Simulation summary

When Al_Zr in monoclinic ZrO2 (charge +1, spin 1, about C1 symmetry, nucleus: Zr with 7 O at 2.03 to 2.28 Å, 2.28 Å from the atom with the most spin) is calculated with PBEsol on HSE06 geometries (remark: a lower, rearranged state exists), the ⁹¹Zr quadrupole coupling constant C_Q is -42.6 MHz and the Voronoi spin population of the atom is -0.019 electrons.